a-InGaZnO₄ obtained at a quenching rate of 3 K ps⁻¹, In atom (neighbours O at 2.07, 2.10, 2.15, 2.19, 2.32 and 2.39 Å; nearest metal In at 3.20 Å; 3.29 Å from the defect) at interstitial H (charge 0; as H on metal; nearest metals Zn at 1.7 Å, Zn at 1.7 Å, Ga at 2.8 Å, In at 3.1 Å and In at 3.2 Å); LAK on r2SCAN geometries (remark: a learned potential made the glass; the structure isn't a minimum in HSE06; the isotropic part lacks core polarization; this form is never the stable one in HSE06); isotropic hyperfine interaction with the indium-115 nucleus: -49.6 MHz; principal ¹¹⁵In hyperfine coupling constant of least magnitude: -47.9 MHz; ¹¹⁵In hyperfine coupling tensor principal component (intermediate in magnitude): -49.3 MHz; largest-magnitude principal value of the ¹¹⁵In hyperfine tensor: -51.6 MHz